Relaxed structures from a DFT study of O on Si's site at the coherent twin boundary on (111) in Si (Fd-3m)

They can include metastable forms and reference structures, such as a clean host or a free molecule. Learned potentials proposed many of the starting structures, and made any amorphous part.

A guest at one site (OSi287), relaxed in r2SCAN:
288
Lattice="11.5496 -6.6682 0 0 13.3363 0 0 0 37.7546" pbc="T T T"
Si 7.657 -0.015 -0.003
Si 9.576 3.306 0
Si 3.816 6.638 -0.003
Si 7.651 6.64 0
Si 5.64 3.256 0.207
Si 5.711 -3.266 2.344
Si 9.598 -3.339 2.329
Si 3.655 0.148 2.281
Si 1.956 3.091 2.281
Si 9.63 3.302 2.349
Si 0.027 6.579 2.344
Si 11.489 6.633 2.331
Si 7.675 6.688 2.349
Si 1.908 9.981 2.329
Si 7.664 -0.003 2.352
Si 3.829 6.639 2.352
Si 5.718 3.301 2.664
Si 11.518 -4.482 3.098
Si 7.659 -4.405 3.126
Si 9.607 -1.124 3.125
Si 5.649 -0.98 3.105
Si 1.975 5.382 3.105
Si 9.587 5.535 3.127
Si 0.014 8.835 3.126
Si 3.83 8.882 3.125
Si 1.877 12.216 3.098
Si 7.73 2.203 3.169
Si 5.773 5.593 3.169
O 4.59 2.649 3.736
Si 4.112 2.374 5.33
Si 1.959 -1.071 5.447
Si 0.052 2.232 5.447
Si 7.742 -4.408 5.478
Si 5.784 -1.075 5.461
Si 9.658 -1.093 5.48
Si 7.78 2.225 5.518
Si 1.961 5.546 5.461
Si 5.817 5.625 5.518
Si 9.647 5.57 5.48
Si 0.054 8.909 5.478
Si 3.882 8.911 5.48
Si 2.087 1.205 6.077
Si 9.673 -5.537 6.248
Si 7.721 -2.185 6.248
Si 1.968 7.779 6.248
Si 0.041 11.145 6.248
Si 3.87 -2.196 6.251
Si 5.853 1.127 6.288
Si 9.699 1.125 6.285
Si 0.033 4.449 6.251
Si 3.903 4.505 6.288
Si 7.73 4.463 6.275
Si 5.823 7.837 6.285
Si 2.016 1.164 8.492
Si 9.665 -5.537 8.602
Si 3.877 -2.202 8.607
Si 7.725 -2.196 8.607
Si 5.813 1.132 8.635
Si 9.673 1.129 8.633
Si 0.032 4.459 8.607
Si 3.887 4.468 8.635
Si 7.733 4.464 8.626
Si 1.961 7.788 8.607
Si 5.815 7.812 8.633
Si 0.038 11.139 8.602
Si 0.078 0.045 9.336
Si 5.804 -3.303 9.411
Si 9.652 -3.314 9.393
Si 3.88 0.024 9.387
Si 7.741 0.021 9.411
Si 1.961 3.348 9.387
Si 5.81 3.354 9.417
Si 9.664 3.36 9.406
Si 0.042 6.678 9.411
Si 3.889 6.693 9.411
Si 7.742 6.689 9.406
Si 1.956 10.016 9.393
Si 0.045 0.026 11.733
Si 5.799 -3.313 11.785
Si 9.648 -3.318 11.771
Si 3.872 0.019 11.768
Si 7.729 0.016 11.785
Si 1.952 3.343 11.768
Si 5.802 3.35 11.79
Si 9.655 3.352 11.781
Si 0.031 6.678 11.785
Si 3.879 6.685 11.785
Si 7.731 6.685 11.781
Si 1.95 10.014 11.771
Si 9.663 -5.544 12.551
Si 3.87 -2.204 12.564
Si 7.726 -2.207 12.572
Si 1.952 1.127 12.566
Si 5.798 1.123 12.568
Si 9.655 1.127 12.57
Si 0.026 4.454 12.564
Si 3.872 4.459 12.568
Si 7.728 4.462 12.571
Si 1.952 7.794 12.572
Si 5.804 7.797 12.57
Si 0.03 11.141 12.551
Si 9.65 -5.548 14.913
Si 3.866 -2.21 14.922
Si 7.72 -2.212 14.927
Si 1.943 1.122 14.923
Si 5.792 1.12 14.925
Si 9.645 1.123 14.926
Si 0.019 4.453 14.922
Si 3.866 4.456 14.925
Si 7.719 4.457 14.927
Si 1.944 7.791 14.927
Si 5.795 7.791 14.926
Si 0.02 11.131 14.913
Si 7.723 -4.438 15.706
Si 1.942 -1.1 15.711
Si 5.791 -1.103 15.711
Si 9.644 -1.102 15.71
Si 0.018 2.231 15.711
Si 3.866 2.232 15.711
Si 7.717 2.232 15.71
Si 1.941 5.567 15.711
Si 5.791 5.567 15.71
Si 9.644 5.568 15.708
Si 0.018 8.907 15.706
Si 3.868 8.903 15.71
Si 7.712 -4.441 18.066
Si 1.934 -1.106 18.07
Si 5.784 -1.107 18.069
Si 9.635 -1.106 18.069
Si 0.01 2.227 18.07
Si 3.859 2.228 18.07
Si 7.709 2.228 18.069
Si 1.934 5.562 18.069
Si 5.784 5.562 18.069
Si 9.635 5.563 18.067
Si 0.01 8.899 18.066
Si 3.86 8.897 18.069
Si 5.785 -3.33 18.855
Si 9.634 -3.33 18.857
Si 0.008 0.005 18.858
Si 3.858 0.004 18.857
Si 7.708 0.004 18.856
Si 1.933 3.339 18.857
Si 5.783 3.338 18.856
Si 9.633 3.339 18.855
Si 0.008 6.675 18.855
Si 3.858 6.673 18.856
Si 7.709 6.672 18.855
Si 1.933 10.008 18.857
Si 5.776 -3.334 21.215
Si 9.625 -3.334 21.216
Si 0 0 21.217
Si 3.85 0 21.216
Si 7.7 0 21.215
Si 1.925 3.334 21.216
Si 5.775 3.334 21.215
Si 9.625 3.334 21.214
Si 0 6.669 21.215
Si 3.85 6.668 21.215
Si 7.7 6.668 21.214
Si 1.925 10.002 21.216
Si 7.699 -2.224 22.003
Si 11.548 -2.223 22.003
Si 1.924 1.111 22.003
Si 5.774 1.11 22.002
Si 9.623 1.111 22.001
Si 3.849 4.445 22.002
Si 7.698 4.445 22.002
Si 11.548 4.444 22.003
Si 1.924 7.779 22.003
Si 5.774 7.778 22.001
Si 9.623 7.779 22.003
Si 3.849 11.112 22.003
Si 7.691 -2.228 24.362
Si 11.54 -2.228 24.363
Si 1.916 1.106 24.362
Si 5.766 1.106 24.361
Si 9.615 1.106 24.36
Si 3.841 4.44 24.361
Si 7.69 4.44 24.36
Si 11.54 4.44 24.362
Si 1.916 7.774 24.362
Si 5.766 7.774 24.36
Si 9.615 7.774 24.362
Si 3.841 11.108 24.363
Si 11.539 -4.453 25.15
Si 5.765 -1.117 25.148
Si 9.614 -1.116 25.148
Si 3.84 2.217 25.148
Si 7.689 2.217 25.148
Si 11.538 2.216 25.148
Si 9.613 5.55 25.148
Si 1.915 5.551 25.148
Si 5.765 5.551 25.148
Si 3.84 8.884 25.148
Si 7.688 8.884 25.148
Si 1.913 12.219 25.15
Si 11.53 -4.458 27.507
Si 5.757 -1.121 27.505
Si 9.606 -1.12 27.505
Si 3.833 2.213 27.505
Si 7.682 2.213 27.505
Si 11.53 2.211 27.505
Si 1.908 5.546 27.505
Si 5.757 5.546 27.505
Si 9.604 5.545 27.505
Si 3.833 8.878 27.505
Si 7.68 8.879 27.505
Si 1.904 12.214 27.507
Si 9.603 -3.344 28.291
Si 3.83 -0.011 28.294
Si 7.68 -0.009 28.298
Si 11.532 -0.013 28.296
Si 1.906 3.322 28.294
Si 5.757 3.323 28.296
Si 9.604 3.322 28.298
Si 3.832 6.655 28.298
Si 7.68 6.656 28.298
Si 11.524 6.653 28.3
Si 1.905 9.988 28.291
Si 5.755 9.993 28.296
Si 9.591 -3.349 30.666
Si 3.82 -0.016 30.671
Si 7.669 -0.012 30.677
Si 11.524 -0.02 30.675
Si 1.896 3.315 30.671
Si 5.748 3.318 30.673
Si 9.593 3.315 30.677
Si 3.824 6.648 30.677
Si 7.668 6.65 30.677
Si 11.508 6.644 30.681
Si 1.895 9.98 30.666
Si 5.745 9.99 30.675
Si 11.513 -4.463 31.449
Si 1.892 12.202 31.449
Si 5.744 -1.123 31.468
Si 9.594 -1.128 31.46
Si 3.823 2.207 31.46
Si 7.668 2.208 31.474
Si 11.52 2.203 31.461
Si 1.9 5.535 31.468
Si 5.747 5.537 31.474
Si 9.58 5.531 31.485
Si 3.821 8.872 31.46
Si 7.668 8.875 31.461
Si 11.502 -4.468 33.799
Si 5.735 -1.122 33.827
Si 9.587 -1.131 33.815
Si 3.815 2.202 33.816
Si 7.658 2.203 33.836
Si 11.513 2.197 33.817
Si 1.896 5.528 33.827
Si 5.738 5.531 33.836
Si 3.814 8.868 33.815
Si 7.659 8.872 33.817
Si 1.881 12.195 33.799
Si 9.56 5.519 33.852
Si 7.661 -2.24 34.601
Si 11.512 -2.249 34.594
Si 1.878 1.084 34.558
Si 5.734 1.101 34.627
Si 9.589 1.088 34.609
Si 3.82 4.415 34.627
Si 11.507 4.42 34.599
Si 1.89 7.754 34.601
Si 5.737 7.76 34.609
Si 9.581 7.755 34.599
Si 3.808 11.094 34.594
Si 7.63 4.405 34.68
Si 11.497 -2.255 36.95
Si 1.867 1.078 36.898
Si 3.796 11.084 36.95
Si 7.653 -2.236 36.957
Si 5.718 1.098 36.993
Si 9.588 1.084 36.968
Si 3.81 4.403 36.993
Si 11.497 4.418 36.953
Si 1.89 7.745 36.957
Si 9.575 7.748 36.953
Si 5.733 7.761 36.968
Si 7.586 4.38 37.073
Si 9.574 -3.36 37.733
Si 3.778 -0.019 37.713
Si 11.519 -0.037 37.745
Si 1.873 3.282 37.713
Si 11.505 6.642 37.728
Si 1.877 9.971 37.733
Si 5.727 9.995 37.745

A guest at one site (OSi287), relaxed in r2SCAN:
288
Lattice="11.5496 -6.6682 0 0 13.3363 0 0 0 37.7546" pbc="T T T"
Si 3.837 -0.021 0.007
Si 1.843 3.226 -0.002
Si 9.677 3.459 -0.002
Si 1.938 10.024 0.007
O 0.613 12.981 0.252
Si 0.135 -0.078 2.057
Si 9.641 -3.352 2.299
Si 5.799 -3.348 2.336
Si 7.728 -0.01 2.333
Si 1.94 3.326 2.338
Si 5.788 3.323 2.337
Si 9.639 3.325 2.338
Si 3.873 6.649 2.333
Si 0.017 6.662 2.337
Si 7.724 6.663 2.299
Si 3.894 -0.021 2.353
Si 1.966 9.974 2.353
Si 0.022 2.14 2.985
Si 9.707 5.579 2.985
Si 7.726 -4.461 3.111
Si 1.967 -1.135 3.1
Si 5.816 -1.128 3.128
Si 9.651 -1.134 3.111
Si 3.866 2.209 3.12
Si 7.716 2.211 3.117
Si 1.944 5.549 3.117
Si 5.808 5.546 3.111
Si 0.021 8.884 3.12
Si 3.886 8.864 3.128
Si 0.018 2.163 5.385
Si 9.685 5.571 5.385
Si 7.721 -4.457 5.466
Si 1.939 -1.119 5.461
Si 5.802 -1.123 5.479
Si 9.646 -1.129 5.465
Si 3.87 2.212 5.473
Si 7.723 2.214 5.469
Si 1.944 5.541 5.47
Si 5.801 5.548 5.465
Si 0.019 8.88 5.473
Si 3.873 8.873 5.48
Si 9.65 -5.571 6.233
Si 3.869 -2.234 6.246
Si 1.94 1.099 6.242
Si 0.021 4.399 6.209
Si 7.75 4.451 6.209
Si 0.018 11.107 6.242
Si 7.724 -2.238 6.259
Si 5.797 1.104 6.257
Si 9.646 1.095 6.253
Si 3.875 4.436 6.253
Si 1.943 7.765 6.257
Si 5.8 7.767 6.26
Si 9.645 -5.569 8.596
Si 3.863 -2.23 8.605
Si 7.718 -2.234 8.613
Si 1.936 1.103 8.602
Si 5.792 1.104 8.611
Si 9.641 1.099 8.608
Si 0.017 4.416 8.58
Si 3.869 4.437 8.608
Si 7.733 4.445 8.579
Si 1.94 7.768 8.611
Si 5.793 7.769 8.613
Si 0.013 11.108 8.602
Si 5.789 -3.342 9.398
Si 9.644 -3.349 9.393
Si 0.015 -0.009 9.398
Si 3.863 -0.006 9.394
Si 7.716 -0.01 9.4
Si 1.942 3.323 9.394
Si 5.803 3.333 9.383
Si 9.642 3.325 9.394
Si 0.015 6.644 9.383
Si 3.867 6.659 9.4
Si 7.722 6.659 9.393
Si 1.937 9.994 9.394
Si 5.784 -3.339 11.776
Si 9.637 -3.342 11.773
Si 0.01 -0.006 11.776
Si 3.859 -0.005 11.773
Si 7.71 -0.006 11.777
Si 1.935 3.328 11.773
Si 5.791 3.332 11.766
Si 9.635 3.328 11.773
Si 0.01 6.655 11.766
Si 3.861 6.663 11.777
Si 7.713 6.662 11.773
Si 1.934 9.997 11.773
Si 9.635 -5.563 12.567
Si 3.858 -2.228 12.566
Si 7.71 -2.23 12.565
Si 1.934 1.106 12.566
Si 5.784 1.109 12.562
Si 9.636 1.104 12.562
Si 0.01 4.438 12.566
Si 3.862 4.439 12.562
Si 7.711 4.44 12.566
Si 1.932 7.773 12.562
Si 5.786 7.773 12.565
Si 0.009 11.108 12.566
Si 9.63 -5.559 14.925
Si 3.854 -2.225 14.924
Si 7.705 -2.226 14.923
Si 1.93 1.109 14.925
Si 5.779 1.11 14.921
Si 9.631 1.108 14.922
Si 0.005 4.442 14.924
Si 3.856 4.442 14.922
Si 7.705 4.443 14.924
Si 1.929 7.777 14.921
Si 5.781 7.777 14.923
Si 0.005 11.111 14.925
Si 7.704 -4.448 15.713
Si 1.929 -1.114 15.712
Si 5.779 -1.113 15.71
Si 9.629 -1.114 15.711
Si 0.004 2.22 15.713
Si 3.854 2.221 15.712
Si 7.704 2.22 15.71
Si 1.93 5.554 15.71
Si 5.779 5.554 15.711
Si 9.629 5.554 15.713
Si 0.004 8.888 15.712
Si 3.854 8.888 15.71
Si 7.699 -4.445 18.073
Si 1.924 -1.111 18.072
Si 5.774 -1.11 18.071
Si 9.624 -1.11 18.072
Si -0.001 2.224 18.073
Si 3.849 2.224 18.072
Si 7.699 2.223 18.071
Si 1.925 5.558 18.071
Si 5.774 5.558 18.072
Si 9.624 5.557 18.073
Si -0.001 8.892 18.072
Si 3.849 8.891 18.071
Si 11.548 -6.667 18.861
Si 5.773 -3.333 18.861
Si 9.623 -3.333 18.861
Si 3.849 0.001 18.86
Si 7.698 0.001 18.86
Si 11.548 0.001 18.86
Si 1.924 3.336 18.861
Si 5.773 3.335 18.86
Si 9.623 3.335 18.861
Si 3.848 6.669 18.86
Si 7.698 6.669 18.861
Si 1.923 10.003 18.86
Si 11.543 -6.664 21.221
Si 5.769 -3.33 21.222
Si 9.618 -3.329 21.222
Si 3.844 0.004 21.221
Si 7.693 0.004 21.221
Si 11.542 0.004 21.221
Si 1.919 3.339 21.221
Si 5.768 3.339 21.221
Si 9.618 3.338 21.221
Si 3.843 6.673 21.221
Si 7.693 6.672 21.222
Si 1.918 10.006 21.221
Si 9.617 -5.552 22.009
Si 3.843 -2.218 22.008
Si 7.693 -2.218 22.012
Si 11.542 -2.218 22.01
Si 1.918 1.116 22.009
Si 5.768 1.117 22.009
Si 9.616 1.116 22.011
Si 7.692 4.45 22.01
Si 11.542 4.45 22.009
Si 3.842 4.451 22.011
Si 1.917 7.784 22.009
Si 5.767 7.783 22.012
Si 9.612 -5.549 24.369
Si 3.838 -2.215 24.368
Si 7.689 -2.214 24.373
Si 11.537 -2.214 24.37
Si 1.912 1.119 24.369
Si 5.762 1.121 24.369
Si 9.61 1.12 24.372
Si 3.836 4.455 24.372
Si 7.687 4.453 24.37
Si 11.537 4.453 24.369
Si 1.911 7.787 24.369
Si 5.763 7.786 24.373
Si 7.687 -4.438 25.159
Si 11.537 -4.437 25.157
Si 1.912 -1.103 25.155
Si 5.761 -1.102 25.155
Si 9.614 -1.102 25.162
Si 3.836 2.232 25.156
Si 7.685 2.232 25.162
Si 11.535 2.231 25.156
Si 1.909 5.566 25.162
Si 5.762 5.562 25.162
Si 9.611 5.564 25.157
Si 3.835 8.898 25.155
Si 7.683 -4.435 27.517
Si 11.532 -4.434 27.515
Si 1.907 -1.1 27.513
Si 5.756 -1.097 27.512
Si 9.612 -1.098 27.522
Si 3.829 2.234 27.514
Si 7.678 2.236 27.523
Si 11.53 2.236 27.514
Si 1.904 5.57 27.523
Si 5.758 5.562 27.522
Si 9.606 5.567 27.515
Si 3.829 8.902 27.512
Si 11.531 -6.657 28.302
Si 5.754 -3.321 28.297
Si 9.608 -3.322 28.309
Si 3.829 0.013 28.305
Si 7.682 0.011 28.305
Si 11.532 0.022 28.323
Si 1.906 3.345 28.31
Si 5.747 3.339 28.322
Si 9.606 3.346 28.31
Si 3.833 6.679 28.305
Si 7.682 6.678 28.31
Si 1.904 10.014 28.305
Si 11.526 -6.654 30.679
Si 5.748 -3.318 30.671
Si 9.604 -3.32 30.689
Si 3.823 0.016 30.683
Si 7.678 0.014 30.682
Si 11.527 0.038 30.709
Si 1.895 3.348 30.689
Si 5.731 3.335 30.709
Si 9.599 3.354 30.689
Si 3.827 6.681 30.682
Si 7.678 6.68 30.689
Si 1.899 10.019 30.683
Si 7.67 -4.427 31.463
Si 11.527 -4.437 31.482
Si 1.9 -1.096 31.468
Si 5.75 -1.096 31.465
Si 9.605 -1.092 31.475
Si 3.796 2.222 31.516
Si 7.673 2.236 31.474
Si 11.524 2.271 31.516
Si 1.901 5.575 31.474
Si 5.749 5.565 31.475
Si 9.607 5.573 31.482
Si 3.825 8.906 31.465
Si 7.662 -4.424 33.815
Si 11.503 -4.448 33.84
Si 1.907 -1.1 33.823
Si 5.751 -1.094 33.819
Si 9.609 -1.09 33.83
Si 7.669 2.241 33.828
Si 1.895 5.575 33.827
Si 5.749 5.561 33.83
Si 9.604 5.599 33.84
Si 3.823 8.904 33.819
Si 3.77 2.209 33.896
Si 11.522 2.3 33.896
Si 9.569 -5.524 34.631
Si 3.834 -2.213 34.609
Si 7.677 -2.201 34.6
Si 11.529 -2.218 34.609
Si 5.739 1.126 34.61
Si 9.603 1.14 34.615
Si 3.814 4.45 34.615
Si 7.686 4.462 34.61
Si 1.895 7.804 34.61
Si 5.745 7.789 34.6
Si 1.821 1.068 34.717
Si 11.537 4.558 34.717
Si 9.655 -5.573 36.961
Si 3.867 -2.232 36.966
Si 7.698 -2.192 36.951
Si 11.519 -2.232 36.964
Si 5.746 1.129 36.961
Si 9.643 1.19 36.964
Si 3.79 4.391 36.964
Si 7.693 4.477 36.964
Si 1.897 7.797 36.96
Si 5.747 7.766 36.951
Si 1.762 0.904 37.116
Si 0.099 11.358 37.116
Si 9.593 -3.357 37.705
Si 5.787 -3.341 37.736
Si 7.698 0.046 37.737
Si 11.535 0.004 37.739
Si 5.764 3.347 37.739
Si 3.81 6.647 37.737
Si 7.705 6.708 37.705

A guest at one site (OSi287), relaxed in r2SCAN:
288
Lattice="11.5496 -6.6682 0 0 13.3363 0 0 0 37.7546" pbc="T T T"
Si 3.846 0.029 0.003
Si 9.63 3.364 0.005
Si 0.002 6.714 0.017
Si 7.708 6.697 0.003
Si 1.924 10.032 0.005
Si 9.621 -3.283 2.333
Si 1.933 3.385 2.333
Si 5.775 -3.295 2.35
Si 0.002 0.038 2.35
Si 3.842 0.036 2.365
Si 7.697 0.041 2.353
Si 5.78 3.374 2.35
Si 9.63 3.374 2.368
Si 0.002 6.735 2.385
Si 3.857 6.709 2.353
Si 7.713 6.704 2.365
Si 1.924 10.042 2.368
Si 7.705 -4.401 3.129
Si 5.773 -1.072 3.14
Si 9.625 -1.063 3.137
Si 0.003 2.278 3.087
Si 3.85 2.267 3.129
Si 7.7 2.261 3.145
Si 1.929 5.605 3.137
Si 5.782 5.596 3.14
Si 3.855 8.93 3.145
Si 1.915 -1.076 3.162
Si 9.64 5.592 3.162
Si 0.003 8.964 3.207
Si 0.002 2.291 5.425
Si 7.697 -4.386 5.484
Si 1.908 -1.064 5.528
Si 5.765 -1.067 5.497
Si 9.627 -1.054 5.493
Si 3.858 2.282 5.484
Si 7.698 2.266 5.505
Si 1.927 5.614 5.493
Si 5.79 5.602 5.497
Si 9.647 5.604 5.528
Si 3.857 8.934 5.505
Si 0.002 9.004 5.597
Si 9.639 -5.486 6.225
Si 1.916 1.182 6.225
Si 3.842 -2.181 6.289
Si 7.698 -2.168 6.273
Si 5.763 1.155 6.282
Si 9.626 1.167 6.296
Si 0.003 4.498 6.264
Si 3.857 4.5 6.273
Si 7.713 4.487 6.289
Si 1.928 7.835 6.296
Si 5.792 7.824 6.282
Si 0.003 11.245 6.485
Si 9.918 -5.411 8.549
Si 1.636 1.257 8.55
Si 3.826 -2.191 8.642
Si 7.687 -2.182 8.624
Si 5.654 1.138 8.634
Si 9.597 1.144 8.646
Si 0.003 4.537 8.62
Si 3.868 4.485 8.624
Si 7.729 4.477 8.642
Si 1.957 7.812 8.646
Si 5.9 7.807 8.634
O 0.002 0.905 8.816
Si 0.003 11.23 8.934
Si 5.776 -3.304 9.417
Si 9.638 -3.248 9.408
Si 3.631 0.043 9.392
Si 7.633 0.033 9.417
Si 1.916 3.42 9.408
Si 5.78 3.363 9.417
Si 0.002 6.728 9.423
Si 3.921 6.701 9.417
Si 7.924 6.711 9.392
Si 9.62 3.347 9.474
Si 1.935 10.015 9.474
Si 0.003 13.066 11.59
Si 9.647 -3.402 11.773
Si 7.689 -0.067 11.787
Si 3.833 -0.043 11.758
Si 1.908 3.266 11.774
Si 5.779 3.289 11.789
Si 9.602 3.252 11.836
Si 0.003 6.626 11.795
Si 3.866 6.601 11.787
Si 7.722 6.625 11.758
Si 1.952 9.92 11.835
Si 5.775 9.957 11.789
Si 1.856 0.995 12.468
Si 9.699 7.663 12.468
Si 7.712 -2.296 12.572
Si 9.61 1.033 12.592
Si 5.766 1.056 12.56
Si 0.002 4.396 12.573
Si 3.842 4.372 12.572
Si 7.696 4.408 12.583
Si 1.945 7.701 12.591
Si 5.788 7.724 12.56
Si 0.002 10.987 12.62
Si 3.859 11.076 12.583
Si 7.707 -2.278 14.925
Si 1.891 1.041 14.86
Si 5.769 1.06 14.916
Si 9.619 1.053 14.942
Si 0.003 4.399 14.928
Si 3.848 4.39 14.925
Si 7.696 4.404 14.934
Si 1.936 7.721 14.942
Si 5.786 7.729 14.916
Si 9.664 7.71 14.86
Si 3.858 11.072 14.934
Si 0.002 11.045 14.965
Si 5.784 -1.159 15.714
Si 9.626 -1.167 15.722
Si 0.002 2.169 15.695
Si 3.826 2.156 15.675
Si 7.693 2.176 15.709
Si 1.928 5.501 15.722
Si 5.77 5.509 15.714
Si 9.628 5.51 15.709
Si 0.002 8.822 15.727
Si 3.862 8.844 15.709
Si 7.728 8.825 15.675
Si 1.926 12.178 15.709
Si 3.839 2.172 18.045
Si 7.716 8.84 18.045
Si 5.782 -1.152 18.07
Si 9.627 -1.156 18.077
Si 0.002 2.178 18.059
Si 7.697 2.182 18.067
Si 1.928 5.512 18.077
Si 5.773 5.516 18.07
Si 9.627 5.519 18.068
Si 0.002 8.842 18.081
Si 3.857 8.85 18.067
Si 1.927 12.187 18.068
Si 5.765 3.289 18.842
Si 5.789 9.957 18.842
Si 9.629 -3.38 18.853
Si 3.853 -0.041 18.854
Si 7.703 -0.038 18.859
Si 1.926 3.288 18.853
Si 9.625 3.294 18.852
Si 0.002 6.622 18.866
Si 3.851 6.63 18.859
Si 7.701 6.627 18.854
Si 1.929 9.962 18.852
Si 0.002 13.297 18.855
Si 9.627 -3.368 21.212
Si 3.853 -0.03 21.213
Si 7.702 -0.03 21.216
Si 1.927 3.3 21.212
Si 5.771 3.301 21.205
Si 9.626 3.304 21.211
Si 0.002 6.635 21.221
Si 3.852 6.639 21.216
Si 7.701 6.638 21.213
Si 1.928 9.972 21.211
Si 5.783 9.969 21.205
Si 0.002 13.306 21.214
Si 7.703 -2.253 21.999
Si 1.928 1.08 22.002
Si 5.776 1.082 22.001
Si 9.627 1.083 22.002
Si 0.002 4.412 22.002
Si 3.85 4.415 21.999
Si 7.698 4.414 21.995
Si 9.626 7.748 22.002
Si 1.927 7.751 22.002
Si 5.778 7.751 22.001
Si 0.002 11.084 21.998
Si 3.856 11.082 21.995
Si 7.702 -2.242 24.358
Si 1.927 1.091 24.361
Si 5.776 1.093 24.36
Si 9.627 1.093 24.361
Si 0.002 4.424 24.36
Si 3.851 4.426 24.358
Si 7.7 4.425 24.355
Si 1.927 7.761 24.361
Si 5.777 7.761 24.36
Si 9.627 7.76 24.361
Si 0.002 11.094 24.358
Si 3.854 11.094 24.355
Si 5.777 -1.129 25.145
Si 9.627 -1.129 25.145
Si 0.002 2.203 25.147
Si 3.852 2.205 25.147
Si 7.701 2.205 25.146
Si 1.927 5.539 25.145
Si 5.776 5.539 25.145
Si 9.626 5.537 25.144
Si 0.002 8.874 25.147
Si 3.852 8.873 25.146
Si 7.702 8.873 25.147
Si 1.928 12.206 25.144
Si 5.777 -1.119 27.502
Si 9.627 -1.119 27.503
Si 0.002 2.215 27.504
Si 3.852 2.216 27.503
Si 7.702 2.216 27.503
Si 1.927 5.55 27.503
Si 5.777 5.549 27.502
Si 9.627 5.549 27.502
Si 0.002 8.884 27.503
Si 3.852 8.884 27.503
Si 7.702 8.884 27.503
Si 1.927 12.217 27.502
Si 9.627 -3.34 28.294
Si 3.852 -0.006 28.292
Si 7.701 -0.006 28.293
Si 1.927 3.328 28.294
Si 5.777 3.328 28.293
Si 9.626 3.328 28.294
Si 0.002 6.662 28.292
Si 3.852 6.662 28.293
Si 7.702 6.662 28.292
Si 1.927 9.996 28.294
Si 5.777 9.996 28.293
Si 0.002 13.33 28.293
Si 5.776 -3.327 30.671
Si 9.627 -3.327 30.672
Si 0.002 0.008 30.672
Si 3.851 0.007 30.669
Si 7.701 0.007 30.671
Si 1.927 3.341 30.672
Si 5.777 3.341 30.671
Si 9.626 3.34 30.672
Si 0.002 6.675 30.67
Si 3.853 6.675 30.671
Si 7.703 6.675 30.669
Si 1.927 10.008 30.672
Si 7.702 -4.437 31.46
Si 1.927 -1.103 31.461
Si 5.775 -1.103 31.46
Si 9.627 -1.102 31.461
Si 0.002 2.233 31.464
Si 3.852 2.231 31.46
Si 7.702 2.231 31.463
Si 1.927 5.566 31.461
Si 5.779 5.565 31.46
Si 9.627 5.565 31.461
Si 0.002 8.899 31.461
Si 3.852 8.899 31.463
Si 7.702 -4.427 33.817
Si 1.926 -1.093 33.818
Si 5.773 -1.092 33.816
Si 9.626 -1.091 33.817
Si 0.002 2.245 33.822
Si 3.852 2.241 33.817
Si 7.701 2.24 33.821
Si 1.928 5.577 33.818
Si 5.78 5.576 33.816
Si 9.628 5.575 33.818
Si 0.002 8.908 33.818
Si 3.853 8.909 33.821
Si 9.627 -5.537 34.604
Si 3.85 -2.203 34.607
Si 7.699 -2.201 34.599
Si 1.927 1.131 34.604
Si 5.775 1.13 34.606
Si 9.627 1.132 34.608
Si 0.002 4.472 34.608
Si 3.855 4.467 34.599
Si 7.704 4.465 34.607
Si 1.927 7.8 34.608
Si 5.779 7.799 34.606
Si 0.002 11.132 34.605
Si 9.628 -5.527 36.962
Si 3.848 -2.194 36.967
Si 7.697 -2.19 36.955
Si 1.926 1.142 36.962
Si 5.772 1.139 36.966
Si 9.627 1.143 36.968
Si 0.002 4.488 36.969
Si 3.857 4.478 36.955
Si 7.706 4.474 36.967
Si 1.927 7.811 36.968
Si 5.781 7.807 36.966
Si 0.002 11.14 36.964
Si 5.775 -3.303 37.747
Si 9.623 -3.297 37.735
Si 0.002 0.028 37.747
Si 7.7 0.032 37.749
Si 1.932 3.371 37.735
Si 5.779 3.365 37.747
Si 3.855 6.7 37.749
